DFT results

Measurements on EuFCl (P4/nmm) find a = 4.098 Å (PbFCl type). Calculations on EuFCl in P4/nmm with DFT-PBEsol yield a lattice parameter a of 4.020 Å, a cell parameter along the c axis of 6.909 Å, a crystal density of 6.139 g cm⁻³, a nearest-neighbor distance averaged over all atoms of 2.651 Å and a minimum atomic pair distance r_min of 2.473 Å. Calculations on CaPd₄Zn₂ in I4/mmm with DFT-r2SCAN yield a DOS near E_F (about ±0.4 eV) of 0.367 states/eV per atom. Calculations on the (100) surface of Cu2GeSSe2 in Cmc21 (11.5 Å film) with HSEsol+SOC (remark: doubtful: it includes the strain energy of another functional's geometry) yield a specific surface energy of 0.20 J m-2. With DFT-r2SCAN, we obtain for ordered TiNbSi₁.₂₅Ge₀.₇₅ in Pm a lattice parameter a of 8.830 Å, a unit cell dimension b of 3.588 Å and a cell parameter along the c axis of 8.859 Å.